Calculated properties

Formula; Symmetry; Case; Method; Surface energy [J/m2]
CuMg2InSe4; Cm; (010) surface; r²SCAN+rVV10; 0.56